Calculated properties

formula; case; theory; remark; projectile depth position (t = 0.8 fs) [Å]; projectile depth position (t = 5 fs) [Å]; projectile depth position (t = 9.2 fs) [Å]; projectile depth position (t = 13.4 fs) [Å]; projectile depth position (t = 17.6 fs) [Å]; projectile depth position (t = 21.9 fs) [Å]
F-passivated 2×1 Si(100) surface with each dimer atom capped by a single F; one impact of a neutral 50 eV Ar atom, incident at 55° from the normal, on a line that passes 1.84 Å from F 1.5 Å above the top and 1.23 Å from F 1.5 Å above the top, slab at 0 K, depths below the host's highest atom, negative above it; r2SCAN molecular dynamics; one trajectory, not a mean; -4.03; -3.66; -3.28; -2.91; -2.55; -2.19